First-principles data

| Formula | Symmetry | Method | Result |
|---|---|---|---|
| Fr2GeH6 | Fm-3m | DD-r2SCANH with spin-orbit coupling | offset of the lowest direct gap above the band gap computed with DD-r²SCANH 0.36 eV |
| cubic CoH₆Na₃ | No. 225 | GGA-PBE | heat of formation -0.22 eV per atom |
| orthorhombic MoO₆PtSc₂ | No. 65 | r²SCAN | cell volume per atom 11.7 Å³/atom |
| rhombohedral EuF₃Li | No. 167 | the free ion's multiplets | effective paramagnetic moment μ_eff of the isolated f-electron ion at 300 K 7.9 Bohr magnetons |
| NaNO | C2/m | HSE06 | computed bandgap 4.06 eV |
| trigonal yttrium oxide carbodiimide (Y₂O₂(CN₂)) | No. 164 | r²SCAN | crystal density 4.26 g cm⁻³; formation energy with respect to competing phases -70 meV/atom; cohesive energy (E_coh) 6.84 eV per atom |
| monoclinic AgAuSe₂ | No. 14 | HSE06 | heat of formation -0.10 eV per atom |
| triclinic Bi₆Br₈Mg₃Te₂ | No. 2 | HSE06 | computed Eg^dir 1.68 eV |